Simulation summary

Pb5S2Te3 [C2/m] | DFT-LDA (remark: doubtful) | conduction-band effective mass: 0.11 m_e
ScAsO3 [R3m] | r²SCAN+D3(BJ)-ATM | conduction-band effective mass: 1.12 m_e